* interstitial O near the a-HfO2/a-InGa3Zn2O8 interface, distance to interface 1 = 0.7 Å, in a-HfO2, CN(O) = 1 at q = +2, CN(Hf) = 2 and CN(Zn) = 2 at q = -2: r²SCAN (remark: one site in one model; shallow levels aren't counted; includes a wider rearrangement of the stack; its depth differs with its charge) stable charge with the Fermi level at the VBM of amorphous InGa3Zn2O8 1 e, stable charge with the Fermi level at the CBM of amorphous InGa3Zn2O8 -2 e